Computed values

B in place of one Ti atom 0.4 Å below the Si/Ti-terminated TiSi(210) surface, axes b < c < a, B relaxes off the site by BEEF-vdW on rescaled rev-vdW-DF2 geometries (remark: the same calculation in rev-vdW-DF2 missed its lab check on pure metals) -> substitutional impurity formation energy (μ_B set by gaseous BH3 minus 3/2 H2, μ_Ti by bulk solid Ti) 1.50 eV, energy change on moving the impurity to this site from an equivalent site 5.1 Å below the surface -1.44 eV
substitutional Mn atom in the top layer of Mo(111) by r2SCAN+rVV10 on rescaled rev-vdW-DF2 geometries (remark: the same calculation in rev-vdW-DF2 missed its lab check on pure metals) -> formation energy of substitutional Mn with respect to an isolated Mn atom and elemental solid Mo -3.78 eV, energy change on moving the impurity to this site from an equivalent site 5.2 Å below the surface -0.99 eV
Pd substituting for one Si atom in the outermost layer of the Si/Ti-terminated C54-TiSi2(131) surface, axes a < b < c by RPBE on rescaled rev-vdW-DF2 geometries (remark: the same calculation in rev-vdW-DF2 missed its lab check on pure metals) -> substitution energy E_sub (Pd on the Si site, elemental solid reference states) 0.16 eV, energy change on moving the impurity to this site from an equivalent site 4.6 Å below the surface -0.95 eV
Pt_Ti defect 5.1 Å beneath the Si/Ti-terminated (0001) surface of Ti5Si3 by BEEF-vdW on rescaled rev-vdW-DF2 geometries (remark: the same calculation in rev-vdW-DF2 missed its lab check on pure metals) -> substitution energy E_sub (Pt on the Ti site, elemental solid reference states) 0.36 eV
single Zr dopant replacing a host atom 2.2 Å under the W(110) surface by RPBE on rescaled rev-vdW-DF2 geometries (remark: the same calculation in rev-vdW-DF2 missed its lab check on pure metals) -> substitution energy E_sub (Zr on the W site, elemental solid reference states) 0.06 eV, energy change on moving the impurity to this site from an equivalent site 4.4 Å below the surface 0.06 eV
Ag substituting for one Si atom at a depth of 4.5 Å in Mo/Si-terminated tetragonal MoSi2(110) by RPBE on rescaled rev-vdW-DF2 geometries (remark: the same calculation in rev-vdW-DF2 missed its lab check on pure metals; run without spin, though it may be magnetic) -> substitution energy E_sub (Ag on the Si site, elemental solid reference states) 3.12 eV
one Mo atom filling a single Si vacancy in the uppermost plane of the Ni/Si-terminated NiSi (010) facet, axes b < a < c by r2SCAN+rVV10 on rescaled rev-vdW-DF2 geometries (remark: the same calculation in rev-vdW-DF2 missed its lab check on pure metals) -> substitution energy E_sub (Mo on the Si site, elemental solid reference states) 2.39 eV, energy change on moving the impurity to this site from an equivalent site 5.0 Å below the surface -0.68 eV